Calculated properties

| crystal | space group | case | functional | remark | result |
|---|---|---|---|---|---|
| B2 AlNi | Pm-3m | uniaxial strain ε = -1.6% along [001] | r2SCAN | - | electronic DOS in a window of about ±0.2 eV centered on the Fermi energy 0.398 states/eV per atom; ⟨vF⟩ 7.608 10⁵ m/s; E_strain 0.654 meV/atom; stress along the uniaxial loading direction (positive for tension) -1.217 GPa |
| Nb4SiCN2 | C2/m | +4.5% biaxial strain in the (001) plane | LDA | - | electronic DOS in a window of about ±0.2 eV centered on the Fermi energy 0.441 states/eV per atom; E_strain 57.10 meV/atom; half-trace of the in-plane stress tensor (compression negative) 13.95 GPa |
| GaTa2C MAX phase | P6_3/mmc | - | PBE | - | electronic DOS in a window of about ±0.2 eV centered on the Fermi energy 0.392 states/eV per atom |
| hexagonal InN | P-6m2 | - | optB86b-vdW | - | electronic DOS in a window of about ±0.2 eV centered on the Fermi energy 0.192 states/eV per atom; ⟨vF⟩ 3.783 10⁵ m/s |
| orthorhombic Al2CuRu | Cmme | uniaxial strain ε = -2.4% along [100] | r2SCAN | - | electronic DOS in a window of about ±0.2 eV centered on the Fermi energy 0.416 states/eV per atom; E_strain 8.314 meV/atom; stress along the uniaxial loading direction (positive for tension) -8.767 GPa |
| monoclinic Nb5Ti2 | C2/m | +2% (001) biaxial strain | revPBE | - | electronic DOS in a window of about ±0.2 eV centered on the Fermi energy 1.611 states/eV per atom |
| trigonal TiZrHfN3 | P3m1 | +2.25% (0001) biaxial strain | AM05 | - | electronic DOS in a window of about ±0.2 eV centered on the Fermi energy 0.346 states/eV per atom |
| monoclinic NiPTe3 | C2/m | - | rev-vdW-DF2 | - | electronic DOS in a window of about ±0.2 eV centered on the Fermi energy 0.641 states/eV per atom |
| orthorhombic NiGe | - | biaxially strained by -2.4% in the (100) plane, cell otherwise fixed | PBE | - | electronic DOS in a window of about ±0.2 eV centered on the Fermi energy 0.278 states/eV per atom |
| rhombohedral Sc4C2Ge | R3m | - | LDA | - | electronic DOS in a window of about ±0.2 eV centered on the Fermi energy 0.499 states/eV per atom |
| cubic BiNi | Fm-3m | - | r2SCAN | - | electronic DOS in a window of about ±0.2 eV centered on the Fermi energy 0.628 states/eV per atom; ⟨vF⟩ 8.937 10⁵ m/s |
| Ag3Cu2In | P-6m2 | +3% biaxial strain in the (0001) plane, other dimensions held | PW91 | doubtful | electronic DOS in a window of about ±0.2 eV centered on the Fermi energy 0.272 states/eV per atom; E_strain 18.70 meV/atom |